Task: estimate the LAK on r2SCAN geometries result for an H atom (neighbours In at 1.93 Å (which has 5 O), In at 2.16 Å (4 O); nearest O at 2.61 and 2.76 Å) at an O vacancy holding two H (charge +2; as one H on metal and a hydroxyl; the missing O was bonded to 4 In; nearest metals In at 2.1 Å, In at 2.3 Å, In at 2.6 Å, In at 2.6 Å and In at 3.3 Å) in amorphous In-Ga-Zn oxide (In:Ga:Zn = 4:2:3) (remark: such values missed their lab check, which had only other elements; a learned potential made the glass).
Answer: ²H quadrupole coupling C_Q (eQV_zz/h) 0.028 MHz and quadrupole asymmetry parameter η 0.43

Task: estimate the PBEsol + Boltzmann transport with a constant mean free path result for Rh3Te2 [Cmcm, orthorhombic] (r2SCAN-relaxed structure, a < c < b) (remark: the same calculation in r2SCAN missed its lab check; the mean Hall coefficient's sign depends on the scattering that is assumed; so anisotropic that a polycrystal's value can lie far from the mean).
Answer: ordinary Hall coefficient R_0 at 295 K in a weak field parallel to a (negative for electron-like carriers) -4.81 ×10⁻¹⁰ m³/C, ordinary low-field Hall coefficient R_H for B ∥ b at 295 K (negative for electrons) 0.262 ×10⁻¹⁰ m³/C, 295 K low-field ordinary Hall coefficient (B along c, electrons negative, holes positive) 1.42 ×10⁻¹⁰ m³/C and direction-averaged initial slope dρ_H/dB of the ordinary Hall resistivity at 295 K (negative if electron-like) -1.04 ×10⁻¹⁰ m³/C

Q: What does ωB97X-D3(BJ) give for the ligand redistribution TaCl5(g) + Zn(C2H5)2(g) → Ta(C2H5)Cl4(g) + Zn(C2H5)Cl(g)?
A: The r(Ta–Cl) of the reacting bond in the first reactant is 2.27 Å, the Mayer bond index for the Ta-Cl bond that reacts in the first reactant is 1.22, the atomic charge of Ta in the first reactant from Hirshfeld population analysis is 0.61 e, the length of the zinc–carbon bond that reacts in the second reactant is 1.96 Å, the MBO(Zn–C) for the reacting bond in the second reactant is 0.97 and the Hirshfeld charge at the Zn center of the second reactant is 0.48 e.

Q: What does r2SCAN give for wurtzite GaN with Ca on 8.33% of the cation sites and Hf on 8.33% of the cation sites (stress-free, one quasi-random Ga40Ca4Hf4N48 cell) (remark: the same calculation in r2SCAN+rVV10 missed its lab check)?
A: The high-frequency dielectric constant perpendicular to the c axis is 5.63 and the out-of-plane optical dielectric constant (parallel to c) is 5.80.

Task: estimate the RPBE//rev-vdW-DF2 result for atomic H adsorbed on Rh(111) precovered with 6.0 CH3 per nm² (1.01 nm² cell) (remark: the same calculation in rev-vdW-DF2 missed its lab check on clean surfaces; the search may have missed a lower arrangement of the layer).
Answer: H2(g)-referenced formation energy -0.41 eV and change in E_ads with respect to the pristine surface (positive = less strongly bound) -0.04 eV

Q: What does LAK on r2SCAN geometries give for a Ga atom (bonded to 4 O; 3.29 Å from the defect) at an O vacancy holding one H (charge -1; as H on metal; the missing O was bonded to 2 In and 1 Ga; nearest metals Ga at 1.7 Å, In at 2.3 Å, In at 2.4 Å, Ga at 3.1 Å and In at 3.2 Å) in a-In-Ga-O (cation ratio In:Ga = 1:1) (remark: such values missed their lab check; a learned potential made the glass; metals trap two of the electrons, and in HSE06 such forms are almost never as stable as charge +1)?
A: The ⁷¹Ga C_Q is 15.7 MHz.

Task: estimate the one-shot HSE06 on r2SCAN+rVV10 orbitals and geometries result for a T-phase (P42/nmc) ZrO2 (112) film with 8 layers of metal ions and vacuum on both sides (Miller indices referred to a 3.6 × 3.6 × 5.2 Å cell, NH substituted for O, 3 per 37 Å² surface cell on each side) (remark: not checked against measurements).
Answer: surface energy γ (mean of both faces, relative to the crystal and free NH3 and H2O at 0 K) 2.65 J/m², relative energy ΔE with the bulk m-phase (P21/c) and isolated NH3 and H2O at 0 K as reference states 859.9 meV per cation, polymorph energy of the bulk from which the slab was cut, measured from the monoclinic (P21/c) bulk 96.6 meV per cation and E(products) − E(reactants) per O replaced by NH when the bare slab reacts with NH3 and liberates H2O 0.800 eV

Task: estimate the a mean-field microkinetic model on RPBE//rev-vdW-DF2 (worse than guessing on published processes) result for thermal ALD of Al3Ti on Al-terminated Al3Ti(110) using TiI4 followed by AlH3(N(CH3)3) (doses: 10 Pa for 2 s then 100 Pa for 10 s, with 5 s purges) (remark: this model missed its lab check; some by-products' volatility is assumed; saturation is unsure, as dense layers rebuild the surface; the cycles deposit an excess of the co-reactant's metal, off the film's composition; the co-reactant alone keeps depositing its own metal).
Answer: net growth per cycle (GPC) of Al at 100 °C 230000 atoms/nm² and net growth per cycle (GPC) of Ti at 100 °C 0.78 atoms/nm²

Q: What does r2SCAN ΔSCF on r2SCAN+rVV10 geometries give for a Si atom (in H2ISi; bonded to 2 H and I, and to Si of the surface) of reacted SiH2I2 (split into H2ISi (on Si) and I (on Si)) on bare Si(100), with buckled dimers (p(2×2)) (coverage 0.85 per nm²) (remark: its lab check passed, but had no case like this; other products may be lower; less sure, as electrons probably drifted into a level that the hole pulls down)?
A: The Si 2p3/2 core ionization energy (relative to the vacuum level of the surface with no adsorbate, calibrated using one experimental peak) is 106.06 eV, the Si 2p3/2 core-level shift with respect to the substrate line is 1.82 eV and the Si 2p3/2 core-level shift from the substrate line (final-state part only) is 0.62 eV.

Task: estimate the RPBE + transition-state theory with r2SCAN vibrations result for Ti vacancy in TiSi2 [Cmcm] (remark: the same calculation in r2SCAN missed its lab check on diffusion in compounds; a lower path may exist).
Answer: lg D of the migrating defect in the [100] direction (a axis), D in cm² s⁻¹, 300 °C -31.9

Q: What does r2SCAN-D4/SMD//B3LYP-D4 with no outer waters give for the aqueous conversion of [Co(C2H4NO2)(OH)(H2O)3] (octahedral, quartet, ligand bound by 1 amine N and 1 carboxyl O) to [Co(C2H4NO2)(OH)(H2O)] (tetrahedral, quartet, ligand bound by 1 amine N and 1 carboxyl O) (balanced by liquid water; ligand, in any protonation state: glycinate) (remark: not checked against measurements)?
A: The standard Gibbs energy difference (products − reactants) at 25 °C is 1.3 kJ/mol.

Task: estimate the r2SCAN on r2SCAN+rVV10 geometries result for Y on the Zr sublattice at the 180° domain boundary on (010) in polar orthorhombic ZrO2 (Pca2_1, No. 29) (tetragonal order retained and polar layers in registry across the DW, defect charge -1, site (0, 0, 0) of the nonpolar reference cell, 1 defect/54 Å² of DW, DW propagation by intra-tetrahedral O displacement) (remark: not checked against measurements; uncorrected for its images' field, which can attract the wall).
Answer: energy barrier for the DW to step through the point defect, easy direction of motion 0.099 eV, E_a for the wall step through the defect, harder direction 0.217 eV, overall energy barrier for the domain wall to pass the defect, easier direction 0.217 eV and highest overall energy barrier for domain-wall motion past the defect in the harder direction 0.275 eV

Task: estimate the transition-state theory on rev-vdW-DF2//r2SCAN+rVV10 result for the reaction EtSH → SEt* + H* (by S-H scission; EtSH = ethanethiol) on amorphous HfO2 with 6.7 OH per nm² (1.19 nm² cell, gas at 10 Pa) (remark: this method missed its lab check on sticking probabilities; one patch of a glass that a learned potential made; other bonds change too; the product can fall back, so it assumes a further step that takes 1 s; with estimated vibrations).
Answer: log10 of the site-normalised net rate (s⁻¹) at 150 °C, parallel reactions not considered -5.7, log10 of the site-normalised net rate (s⁻¹) at 250 °C, parallel reactions not considered -7.2, log10 of the site-normalised net rate (s⁻¹) at 350 °C, parallel reactions not considered -8.2 and log10 of the site-normalised net rate (s⁻¹) at 450 °C, parallel reactions not considered -8.9

Q: What does r2SCAN give for an O atom (bonded to 1 In and 2 Ga; 3.10 Å from the defect) at an O vacancy (charge 0; the missing O was bonded to 2 In and 2 Zn; nearest metals In at 1.3 Å, In at 1.8 Å, Zn at 2.3 Å, Zn at 2.7 Å and Ga at 3.5 Å) in In-Ga-Zn oxide (amorphous, 2:1:1 metal atomic ratio) (remark: not checked against measurements; a learned potential made the glass; includes a lasting rearrangement of the glass; with the core hole its sign may differ)?
A: The O 1s binding energy shift in the initial-state approximation, relative to the O mean in the pristine film is 0.41 eV and the change in the atom's initial-state O 1s binding energy on introducing the defect is 0.05 eV.

Task: estimate the rev-vdW-DF2//r2SCAN+rVV10 result for the reaction O-H* + Hf(NMe2)4 → O-Hf(NMe2)3* + HNMe2 (Hf(NMe2)4 = tetrakis(dimethylamido)hafnium) at a full inhibitor layer of 2,2,6,6-tetramethyl-3,5-heptanedione (enol) (bound by Hthd + OH* → C11H19O2* + H2O; 1.4 per nm²), less one molecule per cell, on OH-terminated amorphous SiO2 (4.1 OH nm⁻²) (cell footprint 1.45 nm²) (remark: not checked against measurements; one patch of a glass that a learned potential made; other bonds change too; the slab has a lower form).
Answer: reaction energy to the adsorbed products, relative to the separated reactants -3.19 eV and overall energy change of reaction from isolated reactants to isolated products -1.45 eV

Q: What does PBE0-D3(BJ)//ωB97X-D3(BJ) give for the gas-phase ion-pair formation e⁻ + RuCp(SiH3)(CO) → RuCp(SiH3)⁻ + CO⁺ + e⁻ (remark: not checked against measurements; a ground state's spin is unsure)?
A: The 0 K thermochemical limit for the reaction is 15.84 eV.

Task: estimate the HISS result for Sr_Ga in gallium(III) nitride (GaN) (spin state with total moment 1 μB for defect charge 0 and 0 μB for defect charge -1) (remark: from an extrapolated curve; such barriers missed their lab check, and real ones can be far lower).
Answer: classical hole capture barrier at charge -1 from the configuration coordinate diagram 0.07 eV

Q: What does transition-state theory on r2SCAN+rVV10 give for the reaction Hf(NMe2)4 → Hf(NMe2)3* + NMe2* (Hf(NMe2)4 = tetrakis(dimethylamido)hafnium) at a full inhibitor layer of hexafluoroacetylacetone (enol) (bound by Hhfac → C5HO2F6* + ½ H2; 2.7 per nm²) on bare Cu(111) (1.48 nm² cell, gas at 10 Pa) (remark: not checked against measurements; from a constrained structure, not a true saddle; the inhibitors move aside, over an unknown barrier; the product can fall back, so it assumes a further step that takes 1 s; with estimated vibrations)?
A: The log10 of the site-normalised net rate (s⁻¹) at 150 °C, parallel reactions not considered is -29.7, the log10 of the site-normalised net rate (s⁻¹) at 250 °C, parallel reactions not considered is -27.5 and the log10 of the site-normalised net rate (s⁻¹) at 350 °C, parallel reactions not considered is -26.1.

Q: What does optB88-vdW//rev-vdW-DF2 give for the reaction NbCp(CO)3* → Nb(CO)3* + (Cp)* on Si-terminated NbSi2(10-12) (remark: the same calculation in rev-vdW-DF2 missed its lab check; the surface itself rearranges; the saddle has no imaginary mode on a rigid slab; the barrier may be too low, as DFT didn't follow the whole path; the barrier may be far too high, as the path may not begin at the reactant's lowest pose; DFT didn't follow the whole path)?
A: The E_a from the adsorbed reactant is 1.59 eV.

Q: What does r2SCAN give for the fcc Cu(111) / L10 TiAl(101) junction (bottom-up sequence, lattice matching 18:7 (surface cells), largest strain 1%, in-plane rotation of close-packed rows 19° per successive crystal) (remark: an idealized interface)?
A: The Bader charge per area on the lower Cu (positive = electron loss) is -5.6 e/nm² and the Bader net charge per unit area, upper TiAl is 5.6 e/nm².

Q: What does ωB97M-V//ωB97X-D3(BJ) give for gaseous W(OH)3 (name: trihydroxotungsten) (remark: a ground state's spin is unsure)?
A: The W 5d character of the vertically ionized orbital is 81 %, the O 2p character of the vertically ionized orbital is 12 % and the √⟨r²⟩ of the orbital emptied upon vertical ionization is 1.3 Å.

Task: estimate the rev-vdW-DF2 result for PF3 adsorbed on Ru(0001) with a precoverage of 5.7 CO nm⁻² (1.59 nm² of surface per periodic cell).
Answer: shortest interfacial P–Ru bond, adsorbate P to surface Ru 2.22 Å and longest F-P bond length in the adsorbate 1.58 Å

Q: What does binary-encounter-Bethe (BEB) theory on Hartree-Fock orbitals with an ωB97M-V threshold give for gaseous CuO (name: copper monoxide) (remark: not checked against measurements; Hartree-Fock's electronic state may differ from DFT's)?
A: The total ionization cross section at an incident electron energy of 70 eV is 4.44 Å², the total ionization cross section at an incident electron energy of 100 eV is 4.72 Å², the total ionization cross section at an incident electron energy of 200 eV is 4.49 Å², the total ionization cross section at an incident electron energy of 500 eV is 3.21 Å² and the total ionization cross section at an incident electron energy of 1000 eV is 2.14 Å².

Task: estimate the HISS + transition-state theory with r2SCAN prefactors result for H at an interstitial site in amorphous InGaZnO4 formed by cooling at 270 K/ps (N = 168 atoms, sample 4) (remark: a learned potential made the glass; the activation energy is too high, to judge by measurements).
Answer: log₁₀(D / cm² s⁻¹) at 100 °C for E_F = E_CBM, including trapping at q = -1 -23.8, log₁₀(D / cm² s⁻¹) at 200 °C for E_F = E_CBM, including trapping at q = -1 -19.0, log₁₀(D / cm² s⁻¹) at 300 °C for E_F = E_CBM, including trapping at q = -1 -15.9 and log₁₀(D / cm² s⁻¹) at 400 °C for E_F = E_CBM, including trapping at q = -1 -13.7

Q: What does r2SCAN+rVV10 give for a tetragonal P4mm KNbO3(001) ferroelectric capacitor with Pt(001) electrodes under short-circuit boundary conditions (17 cation planes thick, ending in NbO2, fcc Pt strained to fit the film, abrupt single-domain model, planes counted from the interface that the polarization points away from) (remark: not checked against measurements)?
A: The DOS(E_F) of cation plane 13 is 0.26 per eV per cation, the DOS(E_F) of cation plane 14 is 0.0045 per eV per cation, the DOS(E_F) of cation plane 15 is 0.36 per eV per cation, the DOS(E_F) of cation plane 16 is 0.014 per eV per cation and the DOS(E_F) of cation plane 17 is 0.42 per eV per cation.

Task: estimate the HSE06-D3//r2SCAN+rVV10 result for TaCl5 on a chlorinated rutile TiO2(110) slab with 2.6 terminal and 2.6 bridging Cl per square nanometre (associative (non-dissociative) adsorption at 0.87 nm⁻²) (remark: not checked against measurements; depends on the slab's thickness).
Answer: ΔE_ads (negative means binding) -1.36 eV

Task: estimate the HSE06 result for (O2)_i in amorphous In–Ga–Zn–O (In:Ga:Zn = 3:2:1) (void-adjacent site where it sits as triplet O2 in charge state 0, one O not bonded to any metal, the other bonded to In at 2.58 Å) (remark: a learned potential made the glass; not checked against measurements, and a related check on crystals missed; one site in one model).
Answer: U_eff 0.35 eV

Q: What does B2GP-PLYP-D3(BJ)//ωB97X-D3(BJ) give for gaseous Hf(MeCp)⁻ (triplet, anion of: (methylcyclopentadienyl)hafnium) (remark: a ground state's spin is unsure; spin-contaminated; more diffuse functions might bind the anion more)?
A: The E(singlet) − E(triplet) is 0.02 eV.

Task: estimate the r2SCAN+rVV10 result for AlEt3 adsorbed on bare θ-TaN(0001), ending in Ta (coverage 1.12 per nm², intact) (remark: the surface is metastable, as it has a lower form; some Bader basins are ill defined).
Answer: Bader net charge on the adsorbed molecule or its fragments -0.61 e

Q: What does transition-state theory on r2SCAN+rVV10 give for the reaction MoO2(acac)2 → C10H13MoO6* + H* (by C-H scission; MoO2(acac)2 = bis(acetylacetonato)dioxomolybdenum) at a full inhibitor layer of aniline (bound by aniline → C6H6N* + ½ H2; 2.0 per nm²) on pristine W(110) (cell footprint 1.48 nm², gas pressure set to 10 Pa) (remark: not checked against measurements; with estimated vibrations)?
A: The Arrhenius activation energy for reaction from the adsorbed state (250 °C) is 1.72 eV, the log10 A (s⁻¹), reaction from the adsorbed state, 250 °C is 13.1, the common logarithm of the forward reaction rate coefficient (per second, from the adsorbed state) at 250 °C is -3.4, the base-10 logarithm of the reverse rate coefficient in s⁻¹ at 250 °C is -1.3 and the log10 of the probability of reaction per gas-surface collision at 250 °C is 0.0.

Q: What does PBEsol ΔSCF on r2SCAN+rVV10 geometries give for a C atom (bonded to H, N and C, and to Si of the surface) of intact adsorbed pyridine on bare NiSi(010), in the setting Pnma, whose b is the shortest axis (coverage 0.89 per nm²) (remark: its lab check passed, but had no case like this; the thin slab distorts; the surface is metastable, as it has a lower form)?
A: The carbon 1s electron binding energy below the Fermi level after calibration against a single experimental peak is 285.32 eV.

Q: What does r2SCAN give for W_Al in Mo3Al [Pm-3n, cubic] (remark: not checked against measurements)?
A: The formation energy relative to the most stable W site in the extreme Mo-rich limit, where a native defect has zero formation energy is 0.00 eV, the formation energy relative to the most stable W site in the extreme Al-rich limit, where a native defect has zero formation energy is 2.43 eV and the formation energy relative to the most stable W site, at the midpoint of the chemical potential range is 1.05 eV.